| Crystal | Space group | System | Theory | Remark | Isotropic HFCC for ¹³C [MHz] | ¹³C anisotropic hyperfine parameter b (A∥ = a + 2b) [MHz] |
|---|---|---|---|---|---|---|
| 4H-SiC | P63mc | interstitial N next to interstitial N, 4H polytype, charge +1, spin 1/2, about C1 symmetry, nucleus: C with 4 Si at 1.79 to 1.90 Å, 2.81 Å from the atom with the most spin | r2SCAN on HSE06 geometries | this charge is never the stable one; in a test radical the isotropic part was over 25% off the all-electron value | 20.1 | 3.88 |
| diamond (carbon) | - | H–vacancy defect pair (H_{i}–V_{C}), charge -1, spin 1, about C3v symmetry, nucleus: C with 1 H at 1.07 Å and 3 C at 1.51 Å, 2.73 Å from the atom with the most spin | r2SCAN on HSE06 geometries | in a test radical the isotropic part was over 25% off the all-electron value | -9.29 | 0.15 |